Relaxed structures from a DFT study of these cases:
- C on O's site with added H near the interface of amorphous HfO2 on amorphous InGaZnO4
- C on O's site near the interface of amorphous HfO2 on amorphous InGaZnO4

They can include metastable forms and reference structures, such as a clean host or a free molecule. Learned potentials proposed many of the starting structures, and made any amorphous part.

A periodic cell (CGa20HHf40In20O159Zn20, charge +4, net moment 1 μB), relaxed in HSE06:
261
Lattice="11 0 0 0 11 0 0 0 26.3517" pbc="T T T"
O 7.918 1.119 0.077
O 6.081 8.476 0.095
In 1.743 9.372 0.247
O 4.396 5.762 0.438
O 5.237 0.126 0.493
Ga 0.855 4.391 0.715
O 3.462 8.336 0.66
In 9.594 2.178 0.921
O 10.393 5.648 0.857
Zn 5.271 2.055 0.998
O 0.245 8.009 1.129
Zn 7.03 7.551 1.54
O 7.695 9.827 1.527
O 7.239 5.496 1.599
In 4.888 9.605 1.829
In 1.92 1.083 1.923
In 9.743 9.584 1.875
O 0.785 10.335 1.874
O 0.777 2.876 1.974
O 1.865 5.419 1.967
Zn 7.298 0.621 2.105
O 3.684 2.197 2.19
Ga 9.027 5.55 2.225
In 3.637 6.678 2.159
O 8.827 7.497 2.285
O 6.594 2.445 2.438
Ga 0.688 6.82 2.481
O 9.265 3.711 2.621
O 9.267 0.94 2.689
Zn 6.185 4.286 2.669
O 5.389 7.768 2.718
Zn 2.979 3.847 2.816
O 3.268 10.494 2.814
O 2.036 7.86 3.14
O 4.576 4.951 3.417
O 5.914 10.848 3.459
O 10.505 5.959 3.625
Ga 1.72 9.659 3.568
Zn 4.316 0.994 3.683
Zn 8.191 2.49 3.799
In 0.148 3.88 3.779
O 10.339 9.315 3.928
O 1.298 0.615 4.104
O 7.735 5.921 4.368
O 2.059 4.016 4.53
In 9.141 7.623 4.471
In 10.258 0.393 4.572
In 5.851 7.079 4.602
Ga 6.876 10.305 4.898
O 3.772 6.854 4.987
O 7.279 8.558 5.012
O 10.299 2.607 5.159
O 6.991 3.107 5.223
O 8.262 0.521 5.279
O 3.863 1.702 5.418
O 2.162 9.454 5.445
In 3.722 4.814 5.451
Ga 7.369 4.793 5.76
In 2.123 0.636 6.065
Zn 5.568 2.081 6.073
O 5.755 5.579 6.219
Ga 3.092 8.033 6.16
O 9.995 7.534 6.392
O 6.105 0.02 6.464
O 0.047 10.751 6.476
Zn 0.471 8.812 6.588
Ga 10.735 2.999 6.895
O 4.774 8.508 6.858
Ga 7.886 0.911 7.073
O 8.461 4.928 7.238
O 0.195 4.724 7.274
O 3.403 4.411 7.447
Ga 9.921 6.062 7.416
O 1.85 7.417 7.36
O 1.098 1.898 7.632
Zn 5.719 6.963 7.588
Ga 4.95 10.149 7.588
O 9.282 2.132 7.733
O 3.257 10.852 7.746
O 6.601 2.119 7.837
Zn 1.855 5.55 7.909
O 8.562 10.608 8.191
In 10.53 0.379 8.4
O 7.286 7.293 8.638
In 7.834 3.561 8.71
O 0.76 9.59 8.849
Ga 4.33 4.499 9.068
O 4.618 6.425 9.127
Zn 2.184 2.206 9.162
O 10.361 6.557 9.204
Ga 2.501 10.073 9.249
Zn 5.47 1.506 9.282
In 7.778 9.13 9.287
O 5.697 10.512 9.297
O 4.011 2.694 9.61
O 6.186 4.457 9.623
Ga 0.089 8.185 9.838
O 2.513 5.358 9.882
O 3.702 8.846 9.897
O 9.234 3.761 10.177
Ga 3.275 7.06 10.326
O 2.538 0.488 10.406
O 10.505 0.869 10.42
In 6.356 6.45 10.399
O 9.525 8.88 10.529
Ga 9.72 5.481 10.562
O 1.486 2.902 10.883
O 1.527 7.727 10.877
Ga 5.091 9.58 10.881
O 6.515 1.641 10.992
O 6.662 8.577 11.048
O 8.234 6.162 11.398
In 10.522 2.802 11.529
Ga 1.855 4.645 11.485
In 8.809 0.285 11.634
Zn 1.036 0.307 11.663
In 3.542 1.999 11.781
O 10.95 4.934 11.809
O 4.577 6.786 11.821
C 5.79 1.556 12.015
O 3.526 4.017 12.172
In 8.761 8.065 12.329
O 4.666 9.856 12.623
H 5.886 3.812 12.691
Ga 1.371 7.905 12.749
O 0.996 9.746 12.766
O 2.034 6.012 12.877
O 10.457 1.316 12.986
O 6.4 1.3 13.106
Ga 3.963 5.524 13.057
O 2.302 1.127 13.225
Zn 7.717 5.375 13.197
O 10.611 7.338 13.22
O 8.749 9.926 13.171
O 5.967 4.541 13.311
Zn 5.662 8.352 13.409
O 7.352 7.318 13.671
Zn 2.992 10.233 13.76
O 0.913 3.67 13.904
Zn 10.474 10.177 13.861
O 9.241 4.597 14.002
Hf 0.143 5.51 14.05
O 2.607 8.249 14.139
Hf 0.886 1.869 14.57
O 4.184 5.563 14.895
Hf 6.442 1.192 15.128
O 5.068 8.271 15.259
Zn 8.212 7.095 15.396
O 4.734 2.354 15.463
O 0.017 10.948 15.518
O 7.29 2.961 15.56
Hf 5.6 4.231 15.598
O 1.502 6.122 15.616
O 7.954 0.119 15.677
O 10.067 2.389 15.66
Hf 3.329 7.269 15.656
O 2.632 10.736 15.653
O 9.904 6.059 15.858
O 7.104 5.554 15.972
O 5.257 10.831 15.99
Hf 8.96 4.125 16.063
O 2.032 2.285 16.233
Hf 9.458 0.786 16.692
O 7.791 8.404 16.707
Hf 3.792 1.07 16.831
Hf 5.949 9.103 16.877
Hf 1.257 9.913 16.916
O 10.8 8.296 17.134
O 2.544 8.266 17.23
Hf 0.384 6.356 17.297
O 10.821 4.237 17.367
O 5.268 4.357 17.505
O 5.135 7.399 17.729
Hf 1.655 3.379 17.857
O 8.276 4.552 17.938
O 10.606 10.655 18.019
O 5.568 1.418 18.078
Hf 6.695 5.952 18.215
O 2.514 10.87 18.167
O 9.224 2.013 18.281
Hf 9.132 8.786 18.284
O 1.976 5.352 18.429
O 3.311 2.413 18.509
O 8.134 10.55 18.469
O 5.238 9.826 18.68
O 0.789 2.181 19.098
O 8.032 7.246 19.09
Hf 3.609 8.566 19.149
Hf 5.167 3.196 19.245
Hf 9.793 3.842 19.237
O 10.505 6.152 19.199
Hf 9.696 0.603 19.738
O 1.642 7.96 19.713
Hf 6.265 0.323 19.827
O 5.82 5.244 19.794
Hf 2.501 0.928 19.975
O 9.938 8.836 20.099
O 6.824 2.479 20.176
Hf 1.342 5.965 20.346
O 8.568 4.838 20.449
O 4.53 1.311 20.498
O 4.288 7.554 20.639
O 3.036 9.994 20.582
O 0.525 0.168 20.676
O 0.373 4.235 20.707
O 9.609 2.372 20.794
O 8.121 0.179 20.909
O 4.138 3.839 20.869
Hf 9.218 6.722 20.9
Hf 0.704 9.159 21.181
O 5.981 9.997 21.5
O 2.235 2.134 21.58
Hf 7.589 3.572 21.737
Hf 4.675 5.707 21.664
O 0.141 7.059 21.726
O 7.888 7.867 21.838
Hf 0.332 2.495 21.939
O 2.524 5.965 21.952
O 6.535 5.223 22.316
Hf 4.194 9.282 22.341
Hf 4.157 2.404 22.432
Hf 7.904 9.809 22.422
O 2.108 8.707 22.606
O 10.091 9.585 22.609
O 8.971 5.67 22.8
O 3.994 0.268 22.894
O 6.212 2.482 22.89
O 5.09 7.446 23.088
O 8.785 2.952 23.253
O 4.166 4.349 23.265
O 0.518 0.974 23.459
Hf 1.567 6.966 23.471
O 0.467 3.578 23.561
Hf 7.268 6.763 23.552
O 8.525 0.168 24.019
O 7.281 8.808 24.116
O 3.306 2.176 24.375
Hf 9.691 4.519 24.375
Hf 10.409 10.497 24.415
O 3.998 9.316 24.512
O 6.138 0.378 24.59
Hf 7.369 2.037 24.584
O 0.113 6.101 24.6
O 2.979 6.389 24.707
Hf 4.148 0.289 24.924
O 5.915 5.928 24.885
O 0.637 8.704 24.899
Hf 1.218 2.117 25.025
Hf 4 4.399 25.235
O 8.544 6.383 25.204
Hf 4.61 7.476 25.329
O 8.242 3.661 25.574
O 5.581 3.146 25.773
Hf 7.297 10.087 25.8
O 10.732 3.364 25.921
Hf 10.181 7.348 25.871
O 9.323 9.307 25.899
O 10.843 0.832 25.959
O 2.248 3.754 26.023
O 2.401 0.428 26.13
Zn 6.872 4.868 26.18

A periodic cell (CGa20HHf40In20O159Zn20, charge +3), relaxed in HSE06:
261
Lattice="11 0 0 0 11 0 0 0 26.3517" pbc="T T T"
O 7.918 1.114 0.079
O 6.083 8.464 0.094
In 1.748 9.358 0.248
O 4.392 5.758 0.441
O 5.238 0.119 0.49
Ga 0.852 4.383 0.719
O 3.466 8.326 0.664
In 9.596 2.17 0.931
O 10.386 5.633 0.86
Zn 5.278 2.049 1.01
O 0.25 7.997 1.127
Zn 7.033 7.542 1.545
O 7.681 9.819 1.528
O 7.235 5.48 1.619
In 4.893 9.6 1.828
In 1.916 1.075 1.924
In 9.739 9.595 1.872
O 0.79 10.322 1.867
O 0.773 2.871 1.976
O 1.865 5.413 1.964
Zn 7.307 0.618 2.108
O 3.682 2.187 2.187
Ga 9.025 5.538 2.234
In 3.644 6.669 2.175
O 8.834 7.491 2.275
O 6.609 2.433 2.443
Ga 0.687 6.81 2.479
O 9.255 3.691 2.64
O 9.294 0.891 2.658
Zn 6.203 4.271 2.726
O 5.396 7.765 2.72
Zn 2.977 3.835 2.818
O 3.266 10.483 2.808
O 2.032 7.853 3.135
O 4.567 4.938 3.416
O 5.902 10.847 3.448
O 10.502 5.948 3.621
Ga 1.716 9.652 3.565
Zn 4.304 0.984 3.687
Zn 8.186 2.473 3.848
In 0.146 3.873 3.788
O 10.343 9.312 3.921
O 1.296 0.62 4.089
O 7.732 5.945 4.374
O 2.057 4.021 4.526
In 9.15 7.625 4.471
In 10.256 0.386 4.569
In 5.858 7.128 4.625
Ga 6.871 10.332 4.891
O 3.774 6.878 4.957
O 7.301 8.594 4.991
O 8.231 0.602 5.223
O 10.281 2.597 5.153
O 6.924 3.167 5.196
O 3.855 1.695 5.415
In 3.718 4.844 5.443
O 2.16 9.456 5.433
Ga 7.351 4.829 5.774
In 2.115 0.635 6.061
Zn 5.549 2.1 6.088
O 5.751 5.637 6.227
Ga 3.093 8.042 6.151
O 10.009 7.517 6.383
O 6.097 0.034 6.454
O 0.057 10.754 6.456
Zn 0.471 8.809 6.607
O 4.777 8.534 6.833
Ga 10.725 2.983 6.895
Ga 7.883 0.904 7.061
O 0.199 4.711 7.227
O 8.457 4.93 7.239
O 1.855 7.405 7.336
O 3.404 4.434 7.428
Ga 9.928 6.048 7.413
O 1.091 1.893 7.62
Zn 5.721 7.008 7.615
Ga 4.941 10.17 7.592
O 9.271 2.121 7.732
O 3.236 10.844 7.735
O 6.6 2.117 7.83
Zn 1.842 5.545 7.915
O 8.599 10.504 8.002
In 10.512 0.348 8.391
In 7.824 3.559 8.713
O 7.278 7.372 8.65
O 0.76 9.552 8.815
Ga 4.321 4.52 9.057
O 4.601 6.44 9.131
Zn 2.165 2.193 9.162
O 10.413 6.493 9.197
Ga 2.489 10.066 9.246
Zn 5.467 1.545 9.307
In 7.774 9.211 9.341
O 5.655 10.561 9.307
O 3.985 2.721 9.577
O 6.185 4.501 9.574
Ga 0.107 8.141 9.821
O 2.488 5.37 9.879
O 3.703 8.85 9.885
O 9.238 3.761 10.155
Ga 3.273 7.064 10.347
O 2.526 0.479 10.403
O 10.531 0.831 10.4
In 6.364 6.477 10.392
O 9.547 8.778 10.518
Ga 9.726 5.473 10.585
O 1.479 2.894 10.883
O 1.54 7.752 10.892
Ga 5.072 9.598 10.889
O 6.439 1.946 11.017
O 6.602 8.545 11.083
In 8.559 0.16 11.367
O 8.239 6.163 11.404
In 10.487 2.721 11.463
Ga 1.831 4.642 11.483
Zn 1.009 0.279 11.65
In 3.504 2.007 11.774
O 10.934 4.881 11.835
O 4.556 6.781 11.834
C 5.724 1.665 12.007
O 3.509 4.032 12.165
In 8.795 8.085 12.364
O 4.651 9.86 12.633
H 5.897 3.828 12.701
Ga 1.36 7.931 12.767
O 1.012 9.77 12.812
O 2.013 6.025 12.874
O 10.589 1.361 13.013
O 6.346 1.35 13.083
Ga 3.925 5.532 13.066
O 8.74 9.979 13.111
Zn 7.722 5.384 13.19
O 10.62 7.329 13.223
O 2.363 1.137 13.273
O 5.973 4.549 13.329
Zn 5.675 8.351 13.382
O 7.37 7.323 13.683
Zn 2.992 10.239 13.764
Zn 10.424 10.365 13.784
O 0.996 3.722 13.982
O 9.241 4.617 14.024
Hf 0.151 5.514 14.059
O 2.619 8.242 14.148
Hf 0.936 1.9 14.554
O 4.175 5.56 14.903
Hf 6.459 1.202 15.089
O 5.085 8.273 15.255
Zn 8.221 7.1 15.404
O 4.756 2.352 15.485
O 0.047 10.976 15.52
O 7.298 2.972 15.55
Hf 5.605 4.235 15.596
O 1.51 6.142 15.633
O 7.981 0.151 15.669
O 10.086 2.42 15.663
Hf 3.342 7.278 15.664
O 2.677 10.703 15.684
O 9.909 6.069 15.884
O 7.097 5.569 15.997
O 5.298 10.844 15.993
Hf 8.967 4.134 16.065
O 2.068 2.264 16.265
Hf 9.489 0.814 16.671
O 7.795 8.418 16.711
Hf 3.812 1.06 16.841
Hf 5.951 9.107 16.872
Hf 1.256 9.918 16.911
O 2.539 8.261 17.244
O 10.802 8.301 17.153
Hf 0.397 6.366 17.306
O 10.834 4.244 17.383
O 5.274 4.352 17.513
O 5.133 7.402 17.734
Hf 1.666 3.376 17.863
O 8.28 4.551 17.948
O 10.586 10.653 18.022
O 5.571 1.415 18.108
Hf 6.696 5.95 18.215
O 2.498 10.869 18.182
O 9.227 2.014 18.283
Hf 9.127 8.797 18.288
O 1.988 5.349 18.448
O 3.316 2.409 18.535
O 8.104 10.543 18.51
O 5.221 9.831 18.677
O 0.79 2.189 19.111
O 8.036 7.244 19.09
Hf 3.606 8.566 19.148
Hf 9.799 3.846 19.238
O 10.512 6.144 19.214
Hf 5.169 3.195 19.252
Hf 9.685 0.607 19.737
O 1.64 7.955 19.725
Hf 6.271 0.319 19.829
O 5.815 5.248 19.801
Hf 2.504 0.927 19.981
O 9.937 8.825 20.107
O 6.826 2.479 20.189
Hf 1.344 5.96 20.354
O 4.53 1.306 20.517
O 8.57 4.838 20.455
O 4.286 7.557 20.646
O 3.031 9.99 20.591
O 0.516 0.168 20.68
O 0.373 4.234 20.729
O 9.605 2.377 20.798
O 8.124 0.189 20.934
O 4.139 3.837 20.878
Hf 9.221 6.721 20.899
Hf 0.704 9.158 21.183
O 5.984 9.985 21.504
O 2.234 2.129 21.592
Hf 7.597 3.569 21.742
Hf 4.677 5.705 21.665
O 0.141 7.056 21.738
O 7.888 7.859 21.845
Hf 0.329 2.491 21.941
O 2.527 5.965 21.962
O 6.535 5.218 22.321
Hf 4.194 9.274 22.341
Hf 4.16 2.399 22.435
Hf 7.906 9.802 22.425
O 2.106 8.705 22.613
O 10.09 9.579 22.616
O 8.97 5.659 22.808
O 3.995 0.26 22.899
O 6.215 2.483 22.9
O 5.093 7.439 23.094
O 8.792 2.94 23.259
O 4.167 4.345 23.271
O 0.518 0.965 23.463
Hf 1.562 6.965 23.476
O 0.466 3.568 23.569
Hf 7.267 6.755 23.558
O 8.526 0.161 24.027
O 7.284 8.802 24.121
O 3.307 2.171 24.38
Hf 9.689 4.514 24.382
Hf 10.409 10.491 24.42
O 3.998 9.308 24.517
O 6.138 0.373 24.59
Hf 7.372 2.031 24.586
O 0.11 6.096 24.609
O 2.975 6.384 24.712
Hf 4.148 0.282 24.926
O 5.915 5.918 24.892
O 0.634 8.697 24.903
Hf 1.216 2.11 25.027
Hf 3.997 4.392 25.24
O 8.54 6.379 25.211
Hf 4.609 7.467 25.334
O 8.233 3.661 25.574
O 5.577 3.14 25.783
Hf 7.293 10.081 25.803
O 10.727 3.354 25.926
Hf 10.176 7.342 25.88
O 9.323 9.304 25.91
O 10.844 0.826 25.962
O 2.244 3.747 26.024
O 2.4 0.419 26.129
Zn 6.857 4.854 26.201

A periodic cell (CGa20HHf40In20O159Zn20, charge +3), relaxed in HSE06:
261
Lattice="11 0 0 0 11 0 0 0 26.3517" pbc="T T T"
O 7.916 1.109 0.08
O 6.079 8.464 0.097
In 1.747 9.356 0.25
O 4.388 5.756 0.448
O 5.237 0.115 0.487
Ga 0.85 4.385 0.718
O 3.461 8.321 0.669
In 9.592 2.174 0.925
O 10.385 5.635 0.861
Zn 5.273 2.044 1.004
O 0.25 7.996 1.127
Zn 7.03 7.543 1.546
O 7.682 9.816 1.53
O 7.237 5.487 1.596
In 4.884 9.596 1.825
In 1.911 1.072 1.921
In 9.738 9.592 1.868
O 0.783 10.325 1.865
O 0.772 2.869 1.974
O 1.859 5.414 1.966
Zn 7.301 0.618 2.096
O 3.679 2.177 2.179
Ga 9.019 5.539 2.233
In 3.638 6.662 2.187
O 8.834 7.491 2.271
O 6.607 2.435 2.435
Ga 0.682 6.81 2.481
O 9.253 3.694 2.631
O 9.283 0.903 2.663
Zn 6.193 4.274 2.674
O 5.391 7.763 2.721
Zn 2.971 3.828 2.801
O 3.259 10.479 2.809
O 2.023 7.855 3.142
O 4.567 4.912 3.398
O 5.898 10.844 3.432
O 10.498 5.947 3.623
Ga 1.705 9.654 3.567
Zn 4.298 0.981 3.684
Zn 8.191 2.464 3.829
In 0.143 3.871 3.786
O 10.346 9.308 3.914
O 1.298 0.608 4.097
O 7.719 5.93 4.332
O 2.057 3.999 4.514
In 9.147 7.621 4.462
In 10.257 0.382 4.567
In 5.845 7.108 4.62
O 3.756 6.823 4.924
Ga 6.875 10.312 4.862
O 7.293 8.572 4.988
O 10.276 2.584 5.136
O 8.243 0.546 5.234
O 6.952 3.105 5.22
O 3.846 1.704 5.408
In 3.724 4.787 5.438
O 2.162 9.446 5.439
Ga 7.353 4.797 5.718
In 2.114 0.632 6.073
Zn 5.54 2.074 6.096
Ga 3.076 7.995 6.107
O 5.742 5.58 6.19
O 6.084 0.015 6.414
O 9.995 7.526 6.377
O 0.04 10.741 6.458
Zn 0.478 8.798 6.604
O 4.781 8.464 6.773
Ga 10.708 2.973 6.885
Ga 7.861 0.89 7.053
O 0.205 4.705 7.167
O 8.458 4.922 7.17
O 1.859 7.368 7.313
O 3.417 4.387 7.436
Ga 9.933 6.031 7.381
Ga 4.952 10.098 7.532
O 1.093 1.896 7.606
Zn 5.693 6.932 7.592
O 9.245 2.1 7.683
O 3.277 10.838 7.736
O 6.571 2.079 7.862
Zn 1.843 5.508 7.894
O 8.544 10.544 8.099
In 10.495 0.339 8.385
O 7.273 7.237 8.62
In 7.81 3.574 8.655
O 0.799 9.554 8.776
Ga 4.309 4.456 9.082
O 4.611 6.381 9.121
O 10.435 6.54 9.138
Zn 2.125 2.181 9.183
In 7.807 9.083 9.239
Ga 2.518 10.063 9.245
O 5.728 10.412 9.208
Zn 5.424 1.424 9.29
O 3.982 2.651 9.605
O 6.172 4.405 9.651
Ga 0.117 8.165 9.774
O 9.382 3.898 9.872
O 2.48 5.339 9.863
O 3.723 8.825 9.869
O 10.456 0.824 10.344
Ga 3.27 7.039 10.311
O 2.498 0.466 10.418
In 6.358 6.423 10.399
O 9.538 8.792 10.435
Ga 9.734 5.542 10.534
O 1.539 7.741 10.847
Ga 5.13 9.546 10.85
O 1.424 2.889 10.899
O 6.71 8.57 11.015
O 6.255 1.115 11.097
In 10.372 2.75 11.367
O 8.24 6.186 11.389
Zn 0.876 0.227 11.53
Ga 1.788 4.644 11.476
In 3.43 2.022 11.795
O 10.902 4.924 11.819
O 4.575 6.768 11.784
In 8.554 0.941 12.148
C 5.569 1.385 12.119
O 3.489 4.048 12.134
In 8.749 8.204 12.28
O 4.688 9.817 12.592
H 5.925 3.816 12.737
Ga 1.373 7.934 12.721
O 2.007 6.045 12.844
O 1.094 9.779 12.756
O 10.805 1.264 13.006
Ga 3.924 5.542 13.034
O 8.774 10.104 13.045
O 6.194 1.263 13.232
Zn 7.72 5.442 13.175
O 10.599 7.407 13.196
O 5.974 4.574 13.325
O 2.519 1.192 13.437
Zn 5.692 8.41 13.464
O 7.394 7.405 13.665
Zn 2.992 10.261 13.75
Zn 10.523 10.304 13.774
O 0.986 3.772 13.996
O 9.22 4.669 14.03
Hf 0.12 5.558 14.028
O 2.647 8.255 14.1
Hf 0.984 1.937 14.541
O 4.16 5.588 14.876
Hf 6.404 1.248 15.247
O 5.087 8.27 15.308
Zn 8.223 7.128 15.401
O 0.054 10.947 15.533
O 4.713 2.404 15.575
O 10.072 2.431 15.627
O 7.279 3.032 15.558
Hf 5.588 4.285 15.61
O 1.487 6.185 15.604
Hf 3.308 7.298 15.632
O 7.985 0.198 15.662
O 2.678 10.65 15.723
O 9.905 6.089 15.888
O 7.073 5.625 16.01
O 5.267 10.832 16.041
Hf 8.973 4.153 16.057
O 2.033 2.23 16.322
Hf 9.515 0.829 16.649
O 7.806 8.457 16.705
Hf 3.764 1.043 16.874
Hf 5.951 9.105 16.924
Hf 1.244 9.904 16.938
O 10.799 8.299 17.17
Hf 0.403 6.368 17.304
O 2.536 8.237 17.254
O 10.837 4.243 17.379
O 5.269 4.385 17.53
O 5.161 7.421 17.806
Hf 1.655 3.367 17.9
O 8.279 4.559 17.938
O 10.562 10.652 18.036
O 5.59 1.434 18.088
Hf 6.696 5.956 18.236
O 2.474 10.863 18.215
O 9.23 2.018 18.269
Hf 9.123 8.81 18.297
O 1.988 5.35 18.449
O 8.066 10.537 18.539
O 3.31 2.398 18.56
O 5.194 9.856 18.706
O 0.774 2.179 19.14
O 8.039 7.256 19.093
Hf 9.787 3.859 19.234
O 10.51 6.141 19.213
Hf 3.604 8.56 19.162
Hf 5.17 3.198 19.254
Hf 9.681 0.623 19.737
O 1.637 7.958 19.733
Hf 6.281 0.323 19.84
O 5.815 5.247 19.822
Hf 2.505 0.919 20.011
O 9.937 8.819 20.118
O 6.827 2.483 20.189
O 8.555 4.851 20.445
Hf 1.342 5.962 20.357
O 4.535 1.304 20.52
O 3.021 9.986 20.612
O 0.502 0.171 20.699
O 0.371 4.236 20.724
O 4.282 7.562 20.668
O 9.591 2.395 20.794
O 4.137 3.833 20.883
Hf 9.222 6.728 20.9
O 8.132 0.201 20.952
Hf 0.701 9.16 21.195
O 5.989 9.987 21.511
O 2.232 2.132 21.607
Hf 7.603 3.573 21.743
Hf 4.677 5.701 21.674
O 0.141 7.054 21.743
O 7.886 7.858 21.849
Hf 0.322 2.491 21.938
O 2.525 5.958 21.963
O 6.535 5.215 22.332
Hf 4.197 9.269 22.349
Hf 4.164 2.4 22.441
Hf 7.908 9.802 22.43
O 2.105 8.7 22.624
O 10.091 9.571 22.627
O 8.97 5.651 22.803
O 3.994 0.259 22.901
O 6.22 2.482 22.898
O 5.096 7.438 23.103
O 8.797 2.935 23.258
O 4.168 4.343 23.276
O 0.513 0.966 23.466
Hf 1.563 6.958 23.478
O 0.468 3.57 23.564
Hf 7.266 6.753 23.56
O 8.527 0.16 24.031
O 7.287 8.8 24.125
O 3.309 2.17 24.385
Hf 9.693 4.511 24.379
Hf 10.411 10.49 24.426
O 3.997 9.306 24.522
O 6.138 0.37 24.587
Hf 7.376 2.024 24.582
O 0.11 6.093 24.611
O 2.975 6.379 24.714
Hf 4.147 0.28 24.927
O 5.912 5.917 24.897
O 0.631 8.696 24.907
Hf 1.218 2.111 25.025
Hf 3.999 4.391 25.246
O 8.541 6.373 25.207
Hf 4.606 7.463 25.34
O 8.243 3.649 25.575
O 5.581 3.139 25.783
Hf 7.291 10.079 25.804
O 10.731 3.356 25.922
Hf 10.175 7.34 25.881
O 9.322 9.302 25.913
O 10.843 0.829 25.965
O 2.245 3.746 26.029
O 2.398 0.415 26.127
Zn 6.87 4.85 26.183
